Simulation summary

Crystal, Symmetry, Method, Result
Hf2Ta2Pd, I4/mmm, DFT (r2SCAN), "plasma frequency 4.85 eV; vF,rms 4.58 ×10⁵ m/s; ρ·λ 9.83 ×10⁻¹⁶ Ω m²; ħω_p,min 3.64 eV; maximum Drude plasma frequency 5.35 eV; ρ × λ (best axis) 8.17 ×10⁻¹⁶ Ω m²"
rubidium germanium triiodide, P2_12_12_1, r2SCAN+rVV10, energy spacing of the two uppermost valence bands 0.00 eV
CrB-type YbSi, Cmcm, DFT (r2SCAN), reflectivity for light of wavelength 450 nm 38 %; reflectivity for light of wavelength 550 nm 39 %; reflectivity for light of wavelength 633 nm 35 %; reflectivity for light of wavelength 650 nm 36 %
TaNbPd4, Pmmm, DFT (r2SCAN), reflectivity for light of wavelength 450 nm 51 %; reflectivity for light of wavelength 550 nm 51 %; reflectivity for light of wavelength 633 nm 54 %; reflectivity for light of wavelength 650 nm 55 %
MgNi2Zn3, P6/mmm, DFT (r2SCAN), unscreened intraband plasma energy 4.85 eV; lowest unscreened intraband plasma energy over electric-field directions 3.93 eV; energy of the lowest plasmon mode 13.04 eV; −ε1/ε2 at 633 nm 0.06; percentage of solar radiation absorbed by an opaque slab 37 %; visible light transmittance of a 10 nm film 29 %
HfFe4Zn8, I4/mmm, DFT (r2SCAN), Hf 5d orbital occupancy per atom 3.6; centroid of the occupied Hf 5d PDOS (EF = 0) -2.20 eV; Fe 3d orbital occupancy per atom 6.9; centroid of the occupied Fe 3d PDOS (EF = 0) -2.60 eV; Zn 3d orbital occupancy per atom 10; centroid of the occupied Zn 3d PDOS (EF = 0) -7.50 eV
Sc3Fe2Sn4, C2/m, DFT (r2SCAN), maximum spin moment within an atomic sphere 2.66 μB
LaIrAl4Si2, P4/mmm, DFT (r2SCAN), unscreened intraband plasma energy 3.55 eV; lowest unscreened intraband plasma energy over electric-field directions 3.04 eV; energy of the lowest plasmon mode 15.87 eV; percentage of solar radiation absorbed by an opaque slab 45 %; visible light transmittance of a 10 nm film 21 %; spectral extent of optical hyperbolicity 0.00 eV